Calculated properties

1. Bi$_2$O$_2$Te(112) [I4/mmm]/Si$_2$N$_2$O(100) [Cmc2$_1$] interface: r2SCAN+rVV10 work per unit area to separate the interface into two free surfaces 1.18 J m⁻², potential step due to the interface dipole -0.35 eV